[r²SCAN+rVV10] PbTiO3 [P21/m], neutral Pb vacancy, 30-atom cell, from the pure elements: ΔE_f = 4.79 eV
[HSE06 hybrid DFT] SrMgAl3 [I-4m2], neutral Mg-on-Al antisite defect (MgAl) (4-fold site), 45-atom cell, μ_i = μ_i(pure element) (remark: doubtful: it includes the strain energy of another functional's geometry): ΔE_f = 0.40 eV
[HSE06 hybrid DFT] HfS2Cl2, I replacing Cl (ICl) in a sheet, substituted fraction x = 1/12: lattice parameter a = 6.469 Å, b = 11.79 Å, vertical height h between the lowest and highest atoms = 3.986 Å, mean distance between the dopant and its 2 nearest neighbours = 2.949 Å, relative change in area per atom = 1.461 %
[SOGGA] CdIn2GeO6 [R3], neutral Cd vacancy defect (VCd), 40-site supercell: total magnetization of the cell = 2 μ_B, highest spin moment of any atom = 0.262 μ_B
[DFT (PBEsol)] CoMoAs2(10-10) [P6_3/mmc], film 5.9 angstroms in thickness: calculated band-gap energy = 0.00 eV
[vdW-DF3-opt2] ordered Mg0.75Zn0.25O(100) [P4/nmm], film 6.0 angstroms in thickness: conduction band minimum below the vacuum level = 3.67 eV
[r2SCAN meta-GGA] manganese aluminum [Pm-3m], Re replacing Al (ReAl), substituted fraction x = 1/16: N(E) within ~0.4 eV of E_F = 0.486 states/eV per atom, spin polarization near the Fermi level = -39.11 %, highest spin moment of any atom = 3.496 μ_B
[r2SCAN meta-GGA] SnGe5 [P2_1/m]: mean atomic volume = 24.8 Å³/atom
[r2SCAN meta-GGA] gallium antimonide(100) [I-4m2], film 13.6 angstroms in thickness: N(E) within ~0.2 eV of E_F = 0.422 states/eV per atom
[DFT (PBEsol)] CaAu2Si2 [I4/mmm]: N(E) within ~0.4 eV of E_F = 0.293 states/eV per atom
[HSE06 hybrid DFT] strontium polonide [Fm-3m], As replacing Po (AsPo), substituted fraction x = 1/16 (remark: doubtful): total magnetization of the cell = 1 μ_B, highest spin moment of any atom = 0.201 μ_B
[WC+SOC] Ti2GaN MAX phase: N(E) within ~0.4 eV of E_F = 0.435 states/eV per atom